DFT results

C₅H₅Cl₃Ti (space group No. 11), under 1.5 GPa pressure
functional: r2SCAN+D3(BJ)
theoretical direct gap Eg,dir: 2.758 eV